First-principles data

At the PBEsol ΔSCF on r²SCAN+rVV10 geometries level, a C atom (in CH4GaO; bonded to 3 H and Ga) of the adsorbed product of the step O-GaMe2* + H2O → O-GaMe(OH)* + CH4 (earlier: GaMe3 binds at O-H and loses Me as CH4) on α-cristobalite SiO$_2$ (101) with silanol number α$_{OH}$ = 4.9 nm⁻² (single silanols) (adsorbed at a surface density of 0.61 × 10¹⁴ per cm²) (remark: not checked against measurements; the product may have lower forms) shows a C 1s XPS chemical shift vs. gas-phase Ga(CH3)3 (C bonded to 3 H and Ga) of 0.40 eV.